Computed values

SG4 predicts that a (110) slab of YbAu2 in #139 (film thickness 7.8 Å) has a work function of 3.47 eV.